Simulation summary

SrY$_{2}$BiSe$_{6}$ in P2/m by r²SCAN → total magnetic moment per atom 0.0 μ_B/atom
LaY$_{2}$GaO$_{6}$ in P1 by r²SCAN → formation energy -3.4 eV per atom
LiSc$_{3}$Ga$_{2}$H$_{4}$ in P4/mmm by r²SCAN → density 3.89 g/cm3, decomposition energy ΔE$_{d}$ (compound minus competing phases) 24 meV atom⁻¹, atomisation energy per atom 3.52 eV per atom, DOS(E$_{F}$) 0.31 per eV per atom
Ba$_{2}$ZnP$_{2}$ in Ibam by r²SCAN → formation energy -1.1 eV per atom
Cu$_{4}$MoO$_{5}$ in Cm by PET-MAD, harmonic, on a structure that the potential relaxed and DFT didn't → lowest zone-center optical phonon frequency (MLIP, imaginary shown as negative) 67 cm^-1, highest zone-centre mode wavenumber from an ML force field neglecting LO/TO splitting 835 cm^-1, MLIP-predicted frequency of the softest cell-doubling mode (negative for an unstable mode) 23 cm^-1, largest imaginary phonon frequency from a machine-learning potential (given as negative, 0 if none) 0 cm^-1, phonon ω$_{max}$ (MLIP) 988 cm^-1, average vibrational frequency calculated with a machine-learned force field 326 cm^-1
CuO in C2/c by r²SCAN+U+rVV10 → decomposition energy ΔE$_{d}$ (compound minus competing phases) 38 meV atom⁻¹
NiMn$_{2}$S$_{4}$ in Fd-3m by the RPA on a reaction (on r²SCAN's orbitals, with some energies from r²SCAN) (remark: from its rivals) → V$_{avg}$ (RPA, vs. Li, lower cutoff 0.05 V) 1.73 V
CuMgMo2N3 in Pm by r²SCAN → density 7.51 g/cm3, decomposition energy ΔE$_{d}$ (compound minus competing phases) 59 meV atom⁻¹, atomisation energy per atom 5.17 eV per atom, DOS(E$_{F}$) 0.15 per eV per atom
CaSO4 in I-4 by r²SCAN → formation energy -2.3 eV per atom; vs experiment: CaSO4 (β): formation enthalpy = -339.21 kcal/mol, or -2.4516 eV/atom (single crystal, 298 K)
ordered Ta$_{0.25}$Nb$_{0.75}$N in P-6 by r²SCAN → average volume per atom 11 A^3/atom
jarandolite (CaB$_{3}$O$_{4}$(OH)$_{3}$), (011) face by r²SCAN → surface energy σ 0.7 J m-2
HfFeZn$_{2}$ in R-3m by r²SCAN → formation energy -0.1 eV per atom